Simulation summary

amorphous Si40.8Sr2.1O4N53.1
functional: r2SCAN+rVV10
remark: a learned potential made the glass
average Born effective charge of N: -2.43 e
average Born effective charge of O: -2.08 e
average Born effective charge of Si: 3.25 e
average Born effective charge of Sr: 2.57 e

amorphous Hf-Y-Ti-O (cation ratio Hf:Y:Ti = 74:15:11)
functional: r2SCAN+rVV10
remark: a learned potential made the glass
c_v (harmonic, 500 K): 0.359 J g⁻¹ K⁻¹
c_v (harmonic, 600 K): 0.371 J g⁻¹ K⁻¹

amorphous Ta-Y-Zr-O (cation ratio Ta:Y:Zr = 54:29:17)
functional: r2SCAN+rVV10
remark: a learned potential made the glass
c_v (harmonic, 100 K): 0.143 J g⁻¹ K⁻¹
c_v (harmonic, 150 K): 0.214 J g⁻¹ K⁻¹
c_v (harmonic, 200 K): 0.268 J g⁻¹ K⁻¹
c_v (harmonic, 250 K): 0.309 J g⁻¹ K⁻¹
c_v (harmonic, 300 K): 0.339 J g⁻¹ K⁻¹
c_v (harmonic, 400 K): 0.378 J g⁻¹ K⁻¹

amorphous WO3, Re on W's site
functional: DFT-HSE06
remark: this method missed its lab check; a learned potential made the glass; only 3 of 6 sites gave a value
σ of the vertical level E − E_V over sites, q = +1 → 0: 0.42 eV